r2SCANh run on Sr8Sn7TeO24 in P-1 finished: crystal density = 6.35 g/cc
DFT (LDA) run on Ga2Cu2Zr5ScSi7S2 in Pmmn, orthorhombic finished: crystal density = 5.65 g/cc, signed distance to the hull of all other phases (positive above) = 48 meV atom⁻¹, Fermi-level density of states = 0.34 per eV per atom